First-principles data

| formula | space group | theory | remark | enthalpy of formation [eV/atom] |
|---|---|---|---|---|
| monoclinic Ag6AlY2 | C2/m | LDA | doubtful: it includes the strain energy of another functional's geometry | -0.2 |
| BeCu2GeS4 | I-4 | LDA | doubtful: it includes the strain energy of another functional's geometry | -0.6 |
| trigonal Pt2RhRu5 | P3m1 | r2SCAN | doubtful: it includes the strain energy of another functional's geometry | 0.0 |
| orthorhombic Al3In3N3P2Sb | Pmm2 | r2SCAN | - | -0.3 |
| trigonal CuN2Zr | P3m1 | r2SCAN | - | -0.7 |
| cubic Co4NiTa | F-43m | optB88-vdW | - | -0.1 |
| tetragonal FeN2Pd | I-42d | PBEsol | - | 0.2 |
| orthorhombic HgMgTe2 | Aem2 | PBEsol | - | -0.5 |